Calculations on PbSiS4 in I-4 (on the lattice of GeSiS4) with DFT (PBEsol) yield an average nearest-neighbor distance of 2.178 angstrom and a mean distance between the lead site and the 4 closest atoms of 2.514 angstrom.
Calculations on ordered Si0.5Ge0.5 in Iba2, #45 (biaxial ε∥ = +3.6%, (001) plane) with DFT (PBEsol) yield a cell parameter a of 7.013 angstrom, a length of lattice vector b of 7.014 angstrom, a unit-cell edge length c of 6.640 angstrom, a ρ of 4.096 g/cm3, an average nearest-neighbor distance of 2.415 angstrom and a longest Si–X distance (X = first-shell neighbor) of 2.479 angstrom.